Calculated properties

When Hf2CSe (space group P63/mmc) (+1.6% biaxial strain in the (0001) plane) is calculated with DFT-PBEsol, the electronic density of states near the Fermi level (within about 0.2 eV) is 0.175 states/eV per atom, the strain energy is 7.579 meV per atom and the direction-averaged in-plane stress σip (positive for tension) is 5.025 GPa.
We ran AM05 on Co2CrGe (space group P4/mmm) and found that its electronic density of states near the Fermi level (within about 0.2 eV) is 0.551 states/eV per atom, its mean Fermi velocity ⟨vF⟩ is 2.253 10⁵ m/s, its spin polarization near the Fermi level is 85.29 % and its maximum local spin moment is 2.040 μB.
When Al4Pd3AgCa2 (space group P-4m2) (on the lattice of Sr2AgPd3Al4) is calculated with DFT-PBEsol, the electronic density of states near the Fermi level (within about 0.2 eV) is 0.545 states/eV per atom.
When Sn4CuNi2 (space group R-3m) (+1% biaxial strain in the (0001) plane) is calculated with DFT-r2SCAN, the electronic density of states near the Fermi level (within about 0.2 eV) is 0.328 states/eV per atom, the strain energy is 1.891 meV per atom and the direction-averaged in-plane stress σip (positive for tension) is 1.735 GPa.
When Pt7Au2 (space group P-31m) (on the lattice of Ru2Pt7) is calculated with DFT-PBEsol, the electronic density of states near the Fermi level (within about 0.2 eV) is 1.251 states/eV per atom, the isotropic shear modulus μ (Hill approximation) is 77.85 GPa, the E_VRH is 217.1 GPa, the elastic stiffness coefficient c11 is 464.2 GPa, the elastic stiffness coefficient c12 is 278.4 GPa and the elastic stiffness coefficient c13 is 276.3 GPa.
When MgMnRu4Ga2 (space group P4/mmm) is calculated with DFT (LDA), the electronic density of states near the Fermi level (within about 0.2 eV) is 0.866 states/eV per atom, the spin polarization near the Fermi level is 13.21 %, the maximum local spin moment is 2.298 μB, the magnetocrystalline anisotropy energy (positive for an easy axis) is 0.019 meV per atom, the MCA energy density (+ easy axis, − easy plane) is 0.236 MJ/m³ and the orbital moment of the most magnetic element is 0.040 μB.
When In5AuLa (space group P4/mmm) is calculated with DFT-r2SCAN, the electronic density of states near the Fermi level (within about 0.2 eV) is 0.385 states/eV per atom, the isotropic shear modulus μ (Hill approximation) is 25.32 GPa, the E_VRH is 66.72 GPa, the elastic stiffness coefficient c11 is 103.6 GPa, the elastic stiffness coefficient c12 is 33.48 GPa and the elastic stiffness coefficient c13 is 43.31 GPa.
When Au4SrSb4 (space group I4/m) is calculated with DFT-r2SCAN, the electronic density of states near the Fermi level (within about 0.2 eV) is 0.272 states/eV per atom.
We ran DFT (LDA) on Co4MoNb5 (space group P4/mmm) and found that its electronic density of states near the Fermi level (within about 0.2 eV) is 1.126 states/eV per atom.
We ran LAK on IrWO4 (space group Cmmm) (+1% biaxial strain in the (100) plane, other dimensions held) and found that its electronic density of states near the Fermi level (within about 0.2 eV) is 0.234 states/eV per atom.
We ran r²SCAN+D3(BJ) on 1T-platinum diselenide (space group P-3m1) (+5.4% shear strain between [1-100] and [11-20]) and found that its electronic density of states near the Fermi level (within about 0.2 eV) is 0.164 states/eV per atom, its mean Fermi velocity ⟨vF⟩ is 3.603 10⁵ m/s, its strain energy is 12.01 meV per atom and its τ is 3.372 GPa.
When La4Au3Ga (space group Pmm2) is calculated with mBEEF, the electronic density of states near the Fermi level (within about 0.2 eV) is 0.846 states/eV per atom.
When MoWY2Ge2C (space group Cm) (-3% uniaxial strain along [001]) is calculated with MGGAC (remark: doubtful: the average over energy may be far from the value at the Fermi level itself, and can even change the other way), the electronic density of states near the Fermi level (within about 0.2 eV) is 0.262 states/eV per atom.
When Ga5IrZr (space group P4/mmm) (+2% biaxial strain in the (001) plane) is calculated with DFT-PBEsol, the electronic density of states near the Fermi level (within about 0.2 eV) is 0.417 states/eV per atom and the direction-averaged in-plane stress σip (positive for tension) is 2.982 GPa.
When W2PtTe3Se3 (space group R3) is calculated with TM, the electronic density of states near the Fermi level (within about 0.2 eV) is 0.715 states/eV per atom.
We ran DFT-r2SCAN on LaYSbBi (space group R3m) and found that its electronic density of states near the Fermi level (within about 0.2 eV) is 0.106 states/eV per atom.
When Zn3Au2Ni3 (space group P-4m2) (+1.5% uniaxial strain along [001], other dimensions held) is calculated with revTPSS, the electronic density of states near the Fermi level (within about 0.2 eV) is 0.393 states/eV per atom, the strain energy is -0.846 meV per atom and the applied uniaxial stress (σ > 0 for tension) is 3.337 GPa.
When GaNi7As2 (space group I4/mmm) (+2% biaxial strain in the (001) plane, other dimensions held) is calculated with DFT-PBEsol, the electronic density of states near the Fermi level (within about 0.2 eV) is 0.520 states/eV per atom, the strain energy is 10.89 meV per atom and the direction-averaged in-plane stress σip (positive for tension) is 6.953 GPa.
When Ga4Ni5Mn (space group P4/mmm) (on the lattice of MnNi5Al4) is calculated with DFT-PBEsol, the electronic density of states near the Fermi level (within about 0.2 eV) is 0.511 states/eV per atom, the spin polarization near the Fermi level is -13.28 % and the maximum local spin moment is 3.396 μB.
When Ti2AlN (space group P63/mmc) (+1.5% biaxial strain in the (11-20) plane, other dimensions held) is calculated with DFT-PBEsol, the electronic density of states near the Fermi level (within about 0.2 eV) is 0.479 states/eV per atom, the strain energy is 6.491 meV per atom and the direction-averaged in-plane stress σip (positive for tension) is 5.728 GPa.
When Sn4PdPt (space group P4/mmm) is calculated with DFT (LDA), the electronic density of states near the Fermi level (within about 0.2 eV) is 0.372 states/eV per atom.
We ran DFT-PBEsol on platinum monogermanide (PtGe) (space group P63/mmc) (on the lattice of ZrGe) and found that its electronic density of states near the Fermi level (within about 0.2 eV) is 0.496 states/eV per atom.
We ran TPSS on Ni4CoY2Si3 (space group P-4m2) (+1% uniaxial strain along [100]) and found that its electronic density of states near the Fermi level (within about 0.2 eV) is 0.733 states/eV per atom, its spin polarization near the Fermi level is -10.59 % and its maximum local spin moment is 1.649 μB.
When CdCu6In (space group P-6m2) is calculated with DFT-PBEsol (remark: doubtful), the electronic density of states near the Fermi level (within about 0.2 eV) is 0.349 states/eV per atom.